DFT results

* half-Heusler LuPdBi: r2SCAN meta-GGA calculated E_gap 0.00 eV
* Co2Ni2BeB4 [Immm]: r2SCAN meta-GGA magnetic moment per atom 0.00 μ_B/atom
* Mg6PdGa2 [P-62m, #189]: DFT (PBEsol) magnetic moment per atom 0.00 μ_B/atom
* (HF)3(NF3) [P1, #1]: r2SCAN+rVV10 cell volume per atom 11.2 Å³ per atom